First-principles data

ordered CdTe<sub>0.25</sub>Se<sub>0.75</sub> [Pmm2] by r2SCAN and r2SCAN+rVV10 (remark: signs depend on the cell's orientation) → r42 (electronic contribution) 3.58 pm/V, r51 (electronic contribution) -3.55 pm/V, r23 (electronic contribution) 3.58 pm/V, r13 (electronic contribution) -3.52 pm/V, r33 (electronic contribution) 0.04 pm/V
ramanite-(Rb) (RbB<sub>5</sub>O<sub>6</sub>(OH)<sub>4</sub>·2H<sub>2</sub>O) by r2SCAN and r2SCAN+rVV10 (remark: signs depend on the cell's orientation) → r42 (electronic contribution) 0.00 pm/V, r23 (electronic contribution) 0.00 pm/V, r33 (electronic contribution) 0.11 pm/V, r51 (electronic contribution) -0.02 pm/V, r13 (electronic contribution) -0.02 pm/V